DFT results

Formula	Symmetry	System	Functional	Remark	Highest zone-center phonon [cm⁻¹]
CaZnOTe	P63mc	-	PBEsol+U	without LO-TO splitting	583
L12-ordered Au3Cu	-	under uniaxial strain of -3% in the [111] direction	DFT-HSE06	without LO-TO splitting	163